compound; space group; theory; remark; result
TlMo3S3; P63/m; r2SCAN+rVV10; -; net spin moment 0.00 μB/atom
full-Heusler Ni2ZrGa; -; GGA-PBE; -; formation enthalpy -0.54 eV/atom
lutetium sulfide; Pnma; GGA-PBE; -; net spin moment 0.00 μB/atom
K4Mn3NiP4; P-42m; r²SCAN; the magnetic order is undecided; "largest local moment 3.79 Bohr magnetons; μ_0M_s 0.13 T; magnitude of the spin polarisation P at the Fermi energy 100 %; ferromagnetic stabilization energy relative to the lowest competing magnetic order -148 meV per magnetic atom"